HISS predicts that ScVO3 (R-3) has a largest on-site spin moment of 1.676 μ_B.
PBEsol+SOC predicts that Pu2O2S (P-3m1) (remark: doubtful: the moment doesn't fit the electron count, so bands are partly filled on this k-mesh) has a largest on-site spin moment of 4.550 μ_B and a largest single-atom μ_orb (magnitude) of 2.121 μ_B.
HSE06 gives a (010) slab of copper germanate (P21/c) (13.5 Å thin film) (remark: doubtful: two programs disagree under PBEsol) a largest on-site spin moment of 0.764 μ_B.
mBJ predicts that BaCrSeO6 (C2) has a largest on-site spin moment of 1.713 μ_B.
HSE06 predicts that AgNi2VS4 (P-42m) has a largest on-site spin moment of 0.944 μ_B.
PBEsol predicts that Sb on the Se site in CsHSe (R3m) (sublattice concentration 1/16) (remark: doubtful: the result may have an error that comes from the set-up or the analysis) has a largest on-site spin moment of 0.067 μ_B.
r2SCAN gives Cl on the O site in K3WO3F3 (R3) (sublattice concentration 1/9) (remark: doubtful: the result may have an error that comes from the set-up or the analysis) a largest on-site spin moment of 0.424 μ_B.
PBEsol gives the (110) surface of UAs (Pm-3m) (14.6 Å film) (remark: doubtful: the result may have an error that comes from the set-up or the analysis) a largest on-site spin moment of 2.250 μ_B.
r2SCAN predicts that a (100) slab of KCeSe4 (P4/nbm) (12.5 Å thin film) has a largest on-site spin moment of 0.915 μ_B.
r2SCAN+rVV10 gives TiCoPtAl (R3m) a largest on-site spin moment of 1.659 μ_B.
r2SCAN predicts that Ba3Ru2NiO9 (P-3m1) (remark: not the ground state) has a largest on-site spin moment of 1.730 μ_B.
PBEsol+U predicts that the (11-20) surface of InZnVF6 (P312) (10.7 Å film) has a largest on-site spin moment of 1.868 μ_B.